Formula; Space group; Functional; Result
CaCuLaS₃; Pnma; r²SCAN; "Vzz(Ca) 1.43 ×10²¹ V/m²; η of the EFG at Ca 0.45; Ca quadrupolar coupling magnitude 1.41 MHz; Ca NQR frequency ν_NQR (highest line) 0.297 MHz; Vzz(La) -6.20 ×10²¹ V/m²; η of the EFG at La 0.11"
PdY₆Zn; I4/mmm; r²SCAN; "Vzz(Pd) 2.50 ×10²¹ V/m²; η of the EFG at Pd 0.03; Pd quadrupolar coupling magnitude 39.9 MHz; Pd NQR frequency ν_NQR (highest line) 12.0 MHz; Vzz(Zn) -1.74 ×10²¹ V/m²; η of the EFG at Zn 0.09"